{"formula": "ordered In0.25Al0.75As", "sg": "#215", "case": "lanthanum-on-indium substitution, ordered alloy", "xc": "DFT (r2SCAN)", "d_NN(La–As) at q = +1 [Å]": 2.83, "distance of the La atom from the lattice site, charge +1 [Å]": 0.37, "d_NN(La–As) at q = 0 [Å]": 2.85, "distance of the La atom from the lattice site, charge 0 [Å]": 0.07}